Calculated properties

According to DFT-r2SCAN, an O atom (bonded to 3 In and 1 Zn; 3.40 Å from the defect) at interstitial H (charge -1; as a hydroxyl; nearest metals Zn at 2.3 Å, In at 2.5 Å, In at 2.6 Å, In at 3.0 Å and Ga at 3.5 Å) in low-density amorphous InGaZnO4 (5.53 g/cm³) (remark: not checked against measurements; a learned potential made the glass; metals trap two of the electrons, and in HSE06 such forms are almost never as stable as charge +1; includes a lasting rearrangement of the glass; without the cell's charged background, about 0.2 eV higher per unit of positive charge; with the core hole its sign may differ) has an O 1s BE shift (initial state only) vs. mean O BE of the defect-free film of -0.49 eV and a ΔEB(O 1s, initial state) with respect to the same site in the defect-free cell of -0.13 eV.